Computed values

We ran DFT (PBE) on ordered In$_{0.5}$Al$_{0.5}$Sb (space group P$\bar{4}$m2) and found that its bulk modulus B$_0$ is 43 GPa.
When a sheet of BiAsSe2Te (-2% biaxial strain in its plane) is calculated with HSE03 (remark: doubtful), the electron affinity (EA) is 4.6 eV.
When Nb$_3$WS$_8$ (space group P$\bar{6}$m2) (-1% biaxial strain in the (0001) plane) is calculated with PBE+D3(BJ), the computed bandgap energy is 0.0 eV.
When a two-dimensional crystal of Sn$_2$ZrS$_6$ (+1% biaxial strain in its plane) is calculated with DFT (PBE), the VBM depth below vacuum is 6.7 eV.